| Crystal | System | Functional | Remark | Result |
|---|---|---|---|---|
| the aqueous cleavage of the Si-O bond of Si(OH)3-OGa(OH)2(H2O) (a cluster model of a silicate of Ga) by HF with H3O⁺ | 3 further explicit waters, etchant at 1 mol/L, its parts already together, associative path | ωB97M-V/SMD//B3LYP-D4 | this method missed its lab check; includes the metal's uptake of water; the metal may hold too few waters; forms with a further bridge, which can be much lower, were left out | relative free energy ΔG of the adduct INT3 at 25 °C with the separated reactants as reference -22.5 kJ/mol; ΔG‡ of TS4 (H transfer) measured from the separated reactants at 25 °C -12.3 kJ/mol; ΔG_IM4 relative to the sum of the isolated reactants (adduct, T = 25 °C) -47.6 kJ/mol; free-energy difference at 25 °C (fifth transition state, with Si–O cleavage, minus separated reactants) -19.0 kJ/mol; Gibbs energy ΔG of the post-reactive complex relative to the reactants at infinite separation (25 °C) -42.7 kJ/mol |
| rupture of the Si–N linkage upon H2PO4⁻ attack on Si(NH2)2F–N(SiH3)2 (a molecular model of silicon nitride) in aqueous media | 3 additional explicit H₂O, etchant at 1 mol L⁻¹, associative reaction path | r²SCAN-D4/SMD//B3LYP-D4 | this method missed its lab check | relative free energy ΔG of the adduct INT3 at 25 °C with the separated reactants as reference -65.8 kJ/mol; ΔG_IM4 relative to the sum of the isolated reactants (adduct, T = 25 °C) -30.7 kJ/mol; free-energy difference at 25 °C (fifth transition state, with Si–N cleavage, minus separated reactants) -23.4 kJ/mol; Gibbs energy ΔG of the post-reactive complex relative to the reactants at infinite separation (25 °C) -64.9 kJ/mol |
| NH3-promoted Si–N hydrolysis of the silicon nitride model cluster Si(NHSiH3)2(NH2)-NHSiH3 in water | 3 additional explicit H₂O, etchant at 1 mol L⁻¹, associative reaction path | ωB97M-V/C-PCM//B3LYP-D4 | this method missed its lab check | relative free energy ΔG of the adduct INT3 at 25 °C with the separated reactants as reference 68.7 kJ/mol; ΔG_IM4 relative to the sum of the isolated reactants (adduct, T = 25 °C) 59.4 kJ/mol; free-energy difference at 25 °C (fifth transition state, with Si–N cleavage, minus separated reactants) 60.3 kJ/mol; Gibbs energy ΔG of the post-reactive complex relative to the reactants at infinite separation (25 °C) -9.4 kJ/mol |
| aqueous hydrolysis of the Si–O bond in the Ti silicate model cluster SiF3-OTi(OH)3 with the assistance of H3PO4 | 3 additional explicit H₂O, etchant at 1 mol L⁻¹, associative reaction path | PBE0-D3(BJ)/SMD//B3LYP-D4 | this method missed its lab check; includes the metal's uptake of water; the metal may hold too few waters; forms with a further bridge, which can be much lower, were left out | relative free energy ΔG of the adduct INT3 at 25 °C with the separated reactants as reference 18.5 kJ/mol; ΔG(TS4) vs. separated reactants (Si-O breaks, H transfer, 25 °C) 52.0 kJ/mol; Gibbs energy ΔG of the post-reactive complex relative to the reactants at infinite separation (25 °C) 19.4 kJ/mol |
| H3PO4-mediated Si–O bond scission in the SiO2 model cluster SiF3-OSi(OH)3 in water | 4 additional explicit H₂O, etchant at 1 mol L⁻¹, associative reaction path | ωB97M-V/C-PCM//B3LYP-D4 | this method missed its lab check | relative free energy ΔG of the adduct INT3 at 25 °C with the separated reactants as reference 27.4 kJ/mol; ΔG_IM4 relative to the sum of the isolated reactants (adduct, T = 25 °C) 49.4 kJ/mol; Gibbs energy ΔG of the post-reactive complex relative to the reactants at infinite separation (25 °C) 28.8 kJ/mol |
| Si–O bond scission in aqueous SiF3-OSi(OSiH3)3, a molecular model of SiO2, by H2O with the aid of H3PO4 | 3 additional explicit H₂O, etchant at 1 mol L⁻¹, associative reaction path | r²SCAN-D4/SMD//B3LYP-D4 | this method missed its lab check; a structure keeps a stray imaginary mode | relative free energy ΔG of the adduct INT3 at 25 °C with the separated reactants as reference 22.6 kJ/mol |
| reaction of the silicon oxynitride model cluster Si(NH2)3-OSiH3 with aqueous H2F3⁻ to break the Si–O bond | 3 additional explicit H₂O, etchant at 1 mol L⁻¹, associative reaction path | PBE0-D3(BJ)/SMD//B3LYP-D4 | this method missed its lab check | relative free energy ΔG of the adduct INT3 at 25 °C with the separated reactants as reference -43.1 kJ/mol; ΔG(TS4) vs. separated reactants (Si-O breaks, H transfer, 25 °C) 3.0 kJ/mol; Gibbs energy ΔG of the post-reactive complex relative to the reactants at infinite separation (25 °C) -42.9 kJ/mol |
| the aqueous cleavage of the Ti-O bond of Ti(OH)F2-OTi(OH)3 (a cluster model of TiO2) by H2O2 (keeping its O-O bond) | 3 further explicit waters, etchant at 1 mol/L, a path on which the metal first binds the new group | r²SCAN-D4/SMD//B3LYP-D4 | this method missed its lab check; includes the metal's uptake of water; the metal may hold too few waters; forms with a further bridge, which can be much lower, were left out | Gibbs free energy of the third intermediate (bond intact, new non-water ligand on the metal) relative to the separated reactants at 25 °C -69.8 kJ/mol; ΔG(isolated reactants → Ti–O cleavage TS4) at 25 °C -28.2 kJ/mol; Gibbs energy ΔG of the post-reactive complex relative to the reactants at infinite separation (25 °C) -52.6 kJ/mol |
| aqueous cleavage of the Si-O bond of SiF3-OAl(OH)3⁻ (a cluster model of a silicate of Al) by water | 3 additional explicit water molecules, pure water, associative mechanism | PBE0-D3(BJ)/SMD//B3LYP-D4 | this method missed its lab check; includes the metal's uptake of water; the metal may hold too few waters; forms with a further bridge, which can be much lower, were left out | relative free energy ΔG of the adduct INT3 at 25 °C with the separated reactants as reference 10.5 kJ/mol; ΔG(TS4) vs. separated reactants (Si-O formation, 25 °C) 37.1 kJ/mol; ΔG_IM4 relative to the sum of the isolated reactants (adduct, T = 25 °C) 29.2 kJ/mol; relative free energy ΔG of the adduct IM5 at 25 °C (separated reactants taken as zero) 35.9 kJ/mol; Gibbs free energy of TS6 (Si-O bond cleavage) relative to the separated reactants at 25 °C 51.5 kJ/mol; Gibbs energy ΔG of the post-reactive complex relative to the reactants at infinite separation (25 °C) 11.6 kJ/mol |
| aqueous cleavage of the Si-Si bond of SiH2(NH2)-SiH3 (a cluster model of silicon-rich nitride) by F⁻ | 3 additional explicit H₂O, etchant at 1 mol L⁻¹, associative reaction path | ωB97M-V/SMD//B3LYP-D4 | this method missed its lab check | relative free energy ΔG of the adduct INT3 at 25 °C with the separated reactants as reference 21.3 kJ/mol; Gibbs energy of the fourth transition state relative to the separated reactants (Si-Si breaks, 25 °C) 41.1 kJ/mol; free energy of the fourth intermediate referenced to the isolated reactants, bond broken with a new group on the centre, T = 25 °C 0.2 kJ/mol; relative Gibbs energy of TS5 (H transfer, 25 °C, separated reactants = 0) 9.8 kJ/mol; Gibbs energy ΔG of the post-reactive complex relative to the reactants at infinite separation (25 °C) -82.1 kJ/mol |
| NH3-mediated Si–O bond scission in the SiO2 model cluster Si(OSiH3)3-OH in water | 3 additional explicit H₂O, etchant at 1 mol L⁻¹, associative reaction path | r²SCAN-D4/SMD//B3LYP-D4 | this method missed its lab check; a structure keeps a stray imaginary mode | relative free energy ΔG of the adduct INT3 at 25 °C with the separated reactants as reference 98.3 kJ/mol |
| cleavage of the Si–O bond in the cluster model Si(NH2)2(OH)–OSiH3 of silicon oxynitride by two HF in water | with 3 extra water molecules treated explicitly, 1 mol L⁻¹ preassembled etchant, via an associative pathway | ωB97M-V/C-PCM//B3LYP-D4 | this method missed its lab check | relative free energy ΔG of the adduct INT3 at 25 °C with the separated reactants as reference -75.5 kJ/mol; ΔG‡ of TS4 (H transfer) measured from the separated reactants at 25 °C -43.3 kJ/mol; ΔG_IM4 relative to the sum of the isolated reactants (adduct, T = 25 °C) -54.6 kJ/mol; free-energy difference at 25 °C (fifth transition state, with Si–O cleavage, minus separated reactants) -36.7 kJ/mol; Gibbs energy ΔG of the post-reactive complex relative to the reactants at infinite separation (25 °C) -93.9 kJ/mol |
| the aqueous cleavage of the Si-N bond of SiF3-NHSiH3 (a cluster model of silicon nitride) by H3PO4 | 6 further explicit waters, etchant at 1 mol/L, associative path | r²SCAN-D4/SMD//B3LYP-D4 | this method missed its lab check | relative free energy ΔG of the adduct INT3 at 25 °C with the separated reactants as reference -32.4 kJ/mol; ΔG‡ of TS4 (H transfer) measured from the separated reactants at 25 °C -26.1 kJ/mol; ΔG_IM4 relative to the sum of the isolated reactants (adduct, T = 25 °C) -34.0 kJ/mol; free-energy difference at 25 °C (fifth transition state, with Si–N cleavage, minus separated reactants) 6.0 kJ/mol; Gibbs energy ΔG of the post-reactive complex relative to the reactants at infinite separation (25 °C) -46.6 kJ/mol |
| aqueous Zr-O scission with HF2⁻ as the etching species (Zr(OH)3-OZr(OH)3 cluster for ZrO2) | with 1 additional explicit H₂O, etchant 1 mol/L, path beginning with the incoming ligand binding to the metal | ωB97M-V/SMD//B3LYP-D4 | this method missed its lab check; includes the metal's uptake of water; the metal may hold too few waters; with so few waters the separated reactants lie too high, so the etchant seems too reactive; forms with a further bridge, which can be much lower, were left out | Gibbs free energy of the third intermediate (bond intact, new non-water ligand on the metal) relative to the separated reactants at 25 °C -123.9 kJ/mol; Gibbs energy ΔG of the post-reactive complex relative to the reactants at infinite separation (25 °C) -72.9 kJ/mol |